Simulation summary

EV93 predicts that LuPd2Si (Pnma) has a near-Fermi-level density of states (DOS, window half-width ≈ 0.4 eV) of 0.380 states/eV per atom.